DFT results

compound & system & method & remark & NQCC C_Q for ¹⁷O [MHz] & asymmetry η$_{Q}$ of the quadrupole coupling tensor \\
\hline
reduced-density amorphous InGaZnO$_{4}$ (ρ = 4.75 g cm⁻³) & O atom (bonded to 1 In, 1 Ga and 1 Zn at 1.89 to 2.04 Å), pristine structure from quench run 7 & DFT-r2SCAN & such values missed their lab check; a learned potential made the glass; the sign means little, as η is near 1 & -3.84 & 0.97 \\